Simulation summary

Hg5 Se1 Te4 (I-4, tetragonal), (100)-oriented surface, 20.3 Å thick by LDA → electron affinity 4.8 eV
Ag2 Ge1 S2 Se1 (Cmc21, orthorhombic), (110)-oriented surface, 18.0 Å thick by r2SCAN → electron affinity 4.7 eV
scandium(III) selenide (Sc2Se3) (P21/m, monoclinic), (010)-oriented surface, 7.6 Å thick by PBEsol → electron affinity 4.5 eV
Na2 O2 Sr1 (P-3m1, trigonal), (11-20)-oriented surface, 9.4 Å thick by r²SCAN+D3(BJ)-ATM → electron affinity 1.4 eV
Ca1 Cu1 Sb1 (P63/mmc, hexagonal), (11-20)-oriented surface, 4.4 Å thick by HSE06 → electron affinity 2.8 eV
Cu2 Mo1 Se4 (I-42m, tetragonal), two-dimensional structure, thickness of 4 layers by optB86b-vdW → electron affinity 4.5 eV
Cd2 In1 Na1 S4 (I-42m, tetragonal), (100)-oriented surface, 15.1 Å thick by MS1 → electron affinity 4.3 eV
Eu1 Li1 O2 (Pnma, orthorhombic), (100)-oriented surface, 16.9 Å thick by HSE06 (remark: doubtful) → electron affinity 3.5 eV
B2 F2 O3 Sn1 (P31m, trigonal), two-dimensional structure, 1 monolayer by HSE06 (remark: doubtful) → electron affinity 6.2 eV
C1 Li1 N1 S1 (Pnma, orthorhombic), (010)-oriented surface, 9.1 Å thick by PBEsol → electron affinity 2.4 eV
In2GaAl2As5 (C2), (100) surface, 18.5 Å film by r²SCAN+rVV10 → electron affinity 3.6 eV
CoTeBr (C2/m), sheet, 5 layers by HSE06 → electron affinity 4.2 eV
Al1 In1 Te2 (R3m, rhombohedral), (11-20)-oriented surface, 4.1 Å thick by PBEsol → electron affinity 4.6 eV
Cl1 Gd1 O3 Se1 (Pnma, orthorhombic), (010)-oriented surface, 10.5 Å thick by PBEsol → electron affinity 4.2 eV
N3 Sc2 Y1 (Pmmn, orthorhombic), (100)-oriented surface, 8.1 Å thick by r2SCAN → electron affinity 2.7 eV
chalcopyrite lithium aluminum telluride, (110)-oriented surface, 6.7 Å thick by PBEsol → electron affinity 3.8 eV
ThCl4 (I41/a), (110) surface, 9.1 Å film by HISS+SOC → electron affinity 3.5 eV
NpO2F2 (R-3m), sheet, 2 layers by rVV10+SOC → electron affinity 7.4 eV
Ag2 Br6 Ru1, neutral Ru vacancy in a sheet, 36-atom supercell by HSE12s (remark: doubtful) → electron affinity 6.3 eV
tungsten dichloride dioxide (WO2Cl2) (Cc, monoclinic), two-dimensional structure, thickness of 2 layers by r2SCAN → electron affinity 5.8 eV
Br4 I2 Rb2 Ti1 (C2/m, monoclinic), (001)-oriented surface, 12.4 Å thick by HSE06 → electron affinity 4.1 eV
strontium sulfite (SrSO3) (P21/m, monoclinic), (010)-oriented surface, 10.5 Å thick by rVV10 → electron affinity 1.9 eV
Br4 Ca1 Rb2 (C2/m, monoclinic), (010)-oriented surface, 10.8 Å thick by PBEsol → electron affinity 2.2 eV
Mg2STe (I-42d), (110) surface, 6.4 Å film by HISS → electron affinity 2.8 eV
Hf1 O6 V2 (C2/m, monoclinic), (110)-oriented surface, 12.9 Å thick by r2SCAN → electron affinity 4.5 eV
H6 Ru1 Sr2 (Fm-3m, cubic), (110)-oriented surface, 8.0 Å thick by HISS → electron affinity 1.9 eV
Cd1 I3 Li1 (C2/m, monoclinic), two-dimensional structure, thickness of 2 layers by r²SCAN+D3(BJ) → electron affinity 3.4 eV
Bi1 Na1 Sr1, slab model of the (10-10) surface, ~7 Å thick, indexed on the ordered crystal's axes by HSE06 → electron affinity 2.8 eV
wurtzite magnesium sulfide (P63mc, hexagonal), (11-20)-oriented surface, 10.1 Å thick by HSE06 → electron affinity 2.6 eV
Br2 Cl4 K2 Mn1 (I4/mmm, tetragonal), (101)-oriented surface, 5.7 Å thick by PBEsol → electron affinity 5.2 eV
RbLi2AcBi2 (P-3m1), (11-20) surface, 4.9 Å film by r2SCAN → electron affinity 2.3 eV
Ba2InO3Br (P4/nmm), (100) surface, 4.2 Å film by N12-SX → electron affinity 3.1 eV